Computed values

Crystal & Space group & System & Functional & Magnetic moment [μB/atom] \\
\hline
V$_3$Mn$_3$Sn$_2$ & Pm & +2% [010] uniaxial strain & LDA & 0.36 \\